Mo(110) + (2×1)-O(3-fold hollow) at θ = 1/2, MoO2Cl2 adsorbed on a full inhibitor layer of butanethiol (bound by BuSH → C4H9S* + ½ H2; 5.0 per nm²), slab cell with a surface area of 1.82 nm² | transition-state theory on rev-vdW-DF2//r2SCAN+rVV10 (remark: not checked against measurements; with estimated vibrations) | log10(k_des/s⁻¹) for molecular desorption at 250 °C: 12.2
amorphous HfO2 with 6.7 OH per nm², carrying the product of O-H* + CoCp2 → O-Co(C5H5)* + CpH, reaction Co(C5H5)* + H2 → CoH(C5H5)* + H* (with that H on an atom that held the fragment), 1.19 nm² cell, gas at 10 Pa | transition-state theory on r2SCAN+rVV10 (remark: not checked against measurements; one patch of a glass that a learned potential made; the precursor's own reaction is doubtful; the reference surface relaxed to a lower form; with estimated vibrations) | log10 A (s⁻¹), reaction from the adsorbed state, 250 °C: 9.9 | log10 k_fwd (k_fwd in s⁻¹, adsorbed reactant) at 250 °C: 3.2
bare (0001) face of ruthenium, H2O adsorbed on a full inhibitor layer of 1-hexyne (bound by BuCCH → C6H9* + ½ H2; 6.3 per nm²), slab cell with a surface area of 1.57 nm² | optB88-vdW//r2SCAN+rVV10 (remark: r2SCAN+rVV10 missed its lab check on layers' densities and losses) | molecular adsorption energy (negative if bound): -0.17 eV
bare (111) face of copper, reaction [C6H6N]* + NiCp2 → C5H5* + [C6H6N]Ni(C5H5) (NiCp2 = bis(cyclopentadienyl)nickel) at a full inhibitor layer of aniline (bound by aniline → C6H6N* + ½ H2; 5.4 per nm²), less one molecule per cell,, slab cell with a surface area of 1.48 nm² | r2SCAN+rVV10 (remark: not checked against measurements; a higher saddle may lie on the way; a lower path may exist; an inhibitor lifts off the surface, over an unknown barrier; from a constrained structure, not a true saddle) | saddle-point energy relative to the isolated reactants: 2.56 eV | activation energy from the adsorbed state: 3.12 eV
bare (110) face of tungsten, reaction [C4H9S]* + Mo(cht)(CO)3 → [C4H9S]Mo(cht)(CO)2* + CO (Mo(cht)(CO)3 = tricarbonyl(cycloheptatriene)molybdenum) at a full inhibitor layer of butanethiol (bound by BuSH → C4H9S* + ½ H2; 6.1 per nm²), slab cell with a surface area of 1.48 nm² | r2SCAN+rVV10 (remark: not checked against measurements; from a constrained structure, not a true saddle) | saddle-point energy relative to the isolated reactants: 7.48 eV
TiN(111) covered by a complete O layer continuing the N sublattice, with H on one third of the O atoms, reaction O-H* + Hf(OtBu)4 → O-Hf(OtBu)3* + tBuOH (Hf(OtBu)4 = tetrakis(tert-butoxo)hafnium), slab cell with a surface area of 1.62 nm² | rev-vdW-DF2//r2SCAN+rVV10 (remark: not checked against measurements) | overall energy change of reaction from isolated reactants to isolated products: -1.35 eV
a-SiO2 slab with 4.1 surface OH per nm², bis(1-dimethylamino-2-propoxo)copper adsorbed, slab cell with a surface area of 1.45 nm² | optB88-vdW//r2SCAN+rVV10 (remark: not checked against measurements; one patch of a glass that a learned potential made; the slab has a lower form) | molecular adsorption energy (negative if bound): -2.25 eV
(2×1)-reconstructed Si0.5Ge0.5(100) with each dimer atom capped by one H, reaction Si-H* + SiCl4 → Si-Cl* + SiHCl3, 1.22 nm² supercell, gas pressure 10 Pa | transition-state theory on r2SCAN+rVV10 (remark: this method missed its lab check on sticking probabilities; one random arrangement of the alloy; with estimated vibrations) | log10 A (s⁻¹), reaction from the adsorbed state, 250 °C: 12.0 | log10 k_fwd (k_fwd in s⁻¹, adsorbed reactant) at 250 °C: -3.2